We ran r²SCAN+rVV10//rev-vdW-DF2 on *SiClN(C(CH3)(NCH3))(CH3) dissociation to *Me-amd + *SiCl on the Si termination of RhSi(011) (MnP-type cell with b < a < c) (Me-amd: N,N'-dimethylacetamidinate) (remark: the same calculation in rev-vdW-DF2 missed its lab check) and found that its activation energy (E_a) relative to the adsorbed reactant state is 0.80 eV.

We ran rev-vdW-DF2 on the reaction NH2NH* → NHNH* + H* on N-terminated ε-TaN(10-11) (remark: this method missed its lab check) and found that its activation energy (E_a) relative to the adsorbed reactant state is 0.50 eV.

We ran RPBE//rev-vdW-DF2 on the fragmentation of surface-bound MoO(NH)Cl4 into surface-bound MoOCl4 and NH on the (001) face of beta-Mo2N terminated by molybdenum and nitrogen and found that its activation energy (E_a) relative to the adsorbed reactant state is 0.58 eV.

We ran r²SCAN+rVV10//rev-vdW-DF2 on Si2H6_ad → 2 SiH3_ad on Mo(111) (remark: the same calculation in rev-vdW-DF2 missed its lab check; it probably has a faster way to split) and found that its activation energy (E_a) relative to the adsorbed reactant state is 0.00 eV and its transition-state energy referenced to the vapor-phase reactant is -2.30 eV.

We ran optB88-vdW//rev-vdW-DF2 on CH2CCH(a) → CHCCH(a) + H(a) on the Si-terminated (10-12) face of TaSi2 (remark: the same calculation in rev-vdW-DF2 missed its lab check; the surface itself rearranges) and found that its activation energy (E_a) relative to the adsorbed reactant state is 0.85 eV.

When the elementary step RhHF5* + * → RhF5* + H* on Rh(111) is calculated with rev-vdW-DF2 (remark: this method missed its lab check), the activation energy (E_a) relative to the adsorbed reactant state is 0.03 eV.

When the dissociation of Si3H8* into SiH3SiHSiH3* and H* on the Si-terminated C54 TiSi2(111) surface precovered with 10.3 Cl atoms/nm² (1.36 nm² cell) is calculated with r²SCAN+rVV10//rev-vdW-DF2 (remark: the same calculation in rev-vdW-DF2 missed its lab check on clean surfaces' barriers; the surface itself rearranges; the layer rearranges into a lower form than its reference; an adsorbed state may be short-lived; it may split as it lands; the layer has a lower arrangement that the search missed; counts from the reactant's rearranged layer; the top may be too high, as its layer is in a higher form than the reactant's; may include a further rebuilding of the surface), the activation energy (E_a) relative to the adsorbed reactant state is 2.23 eV.

We ran RPBE//rev-vdW-DF2 on dissociation of adsorbed CN into C* and N* on Ru(10-15) and found that its activation energy (E_a) relative to the adsorbed reactant state is 1.39 eV.

We ran rev-vdW-DF2 on the reaction CH3CH* → CH2CH* + H* on Al/Sc-terminated Al3Sc(111) (remark: this method missed its lab check) and found that its activation energy (E_a) relative to the adsorbed reactant state is 1.08 eV.

We ran r²SCAN+rVV10//rev-vdW-DF2 on the reaction PF* → F* + P* on Co(0001) (remark: the same calculation in rev-vdW-DF2 missed its lab check) and found that its activation energy (E_a) relative to the adsorbed reactant state is 0.78 eV.

We ran RPBE//rev-vdW-DF2 on the reaction Ru(C6H6)(chd)* → Ru(cyclo[CCHCHCHCHCH])(chd)* + H* on Ru/Si-terminated CsCl-type RuSi(110) (chd: 1,3-cyclohexadiene) (remark: the barrier may be too low, as DFT didn't follow the whole path; the reactant is unbound in this method, so this means little) and found that its activation energy (E_a) relative to the adsorbed reactant state is 0.73 eV.

We ran RPBE//rev-vdW-DF2 on the reaction SiH3Cl* → SiH3* + Cl* on Co/Si-terminated CoSi(100) (remark: it probably has a faster way to split) and found that its activation energy (E_a) relative to the adsorbed reactant state is 0.38 eV and its transition-state energy referenced to the vapor-phase reactant is -0.36 eV.

We ran RPBE//rev-vdW-DF2 on the reaction H2* → 2 H* on Ni/Si-terminated NiSi(111) precovered with 10.4 Si per nm² (1.16 nm² cell) and found that its activation energy (E_a) relative to the adsorbed reactant state is 0.43 eV, its reverse barrier referenced to the products adsorbed separately is 1.61 eV, its transition-state energy referenced to the vapor-phase reactant is 0.45 eV and its E_TS(covered) − E_TS(clean), both relative to the gas phase is 0.16 eV.

We ran rev-vdW-DF2 on *BN(C(CH3)(NCH3))(CH3) dissociation to *Me-amd + *B on Ir(111) (Me-amd: N,N'-dimethylacetamidinate) (remark: this method missed its lab check) and found that its activation energy (E_a) relative to the adsorbed reactant state is 1.44 eV.

When the surface reaction Al(N(CH3)2)3F(ads) → Al(N(CH3)2)3(ads) + F(ads) on RuAl(100) with Al termination is calculated with rev-vdW-DF2 (remark: this method missed its lab check), the activation energy (E_a) relative to the adsorbed reactant state is 0.55 eV.

We ran rev-vdW-DF2 on acac(ads) → CH3CCHC(CH3)O(ads) + O(ads) on CoAl(110) with mixed Al/Co termination (acac: acetylacetonate) (remark: this method missed its lab check) and found that its activation energy (E_a) relative to the adsorbed reactant state is 0.57 eV.

When the reaction W((CH3)3CN)2(N(CH3)2)2* → W(CH3C(CH2)(CH3)N)((CH3)3CN)(N(CH3)2)2* + H* on W(110) is calculated with r²SCAN+rVV10//rev-vdW-DF2 (remark: the same calculation in rev-vdW-DF2 missed its lab check), the activation energy (E_a) relative to the adsorbed reactant state is 0.58 eV and the transition-state energy referenced to the vapor-phase reactant is -4.62 eV.

We ran rev-vdW-DF2 on the reaction CH2C(CH2)NC* → CH2CCH2* + CN* on Ni-terminated δ-Ni2Si(100) (axes b < a < c) (remark: this method missed its lab check) and found that its activation energy (E_a) relative to the adsorbed reactant state is 1.39 eV.

When CH3CCH3* ⟶ CH3CCH2* + H* at the Al-terminated (110) facet of γ-phase TiAl is calculated with optB88-vdW//rev-vdW-DF2 (remark: the same calculation in rev-vdW-DF2 missed its lab check), the activation energy (E_a) relative to the adsorbed reactant state is 1.05 eV.

When the reaction HN(CH3)2* → N(CH3)2* + H* on Si-terminated NiSi2(111) is calculated with RPBE//rev-vdW-DF2, the activation energy (E_a) relative to the adsorbed reactant state is 1.11 eV and the transition-state energy referenced to the vapor-phase reactant is 0.72 eV.

We ran RPBE//rev-vdW-DF2 on AlH2Br(a) → AlHBr(a) + H(a) on the Al-terminated (110) face of Al3Ti and found that its activation energy (E_a) relative to the adsorbed reactant state is 0.40 eV and its transition-state energy referenced to the vapor-phase reactant is -1.06 eV.

When SiFI(a) → SiF(a) + I(a) on the Si-terminated (111) face of CoSi2 is calculated with RPBE//rev-vdW-DF2, the activation energy (E_a) relative to the adsorbed reactant state is 0.51 eV.

When the reaction CH2OH* → CHOH* + H* on Ni(111) is calculated with RPBE//rev-vdW-DF2, the activation energy (E_a) relative to the adsorbed reactant state is 0.37 eV.

We ran optB88-vdW//rev-vdW-DF2 on the reaction Al(CH3CH(CH2)CH3)3Cl* → Al(CH3CH(CH2)CH3)2Cl* + CH3CH(CH2)CH3* on Al/Ni-terminated NiAl(110) (remark: the same calculation in rev-vdW-DF2 missed its lab check; only an estimate, as no saddle converged) and found that its activation energy (E_a) relative to the adsorbed reactant state is 0.48 eV.